First-principles data

PBEsol predicts that tetragonal Y2SnN2 (I4/mmm, No. 139) has a mean atomic volume of 16.8 Å^3/atom.